compound & symmetry & method & E$_{form}$ [eV/atom] \\
\hline
Bi$_4$RbSe$_7$ & C2/m, no. 12 & r2SCAN & -0.57 \\
Rh$_2$KP$_2$ & I4/mmm, no. 139 & r2SCAN & -0.85 \\
Sn$_2$RuMg & Cmcm, no. 63 & r2SCAN & -0.18 \\
Ga$_5$Ru$_6$Nb & Cmmm, no. 65 & r2SCAN & -0.44 \\
EuCa$_3$O$_4$ & P4/mmm, no. 123 & r2SCAN & -3.14 \\
W$_7$Zr$_{24}$NiN$_{48}$ & Cm, no. 8 & r2SCAN & -1.34 \\
MnP$_4$O$_{11}$ & P$\bar{1}$, no. 2 & r2SCAN+U & -2.35 \\
Nb8Mn & I4/mmm & r2SCAN & 0.02 \\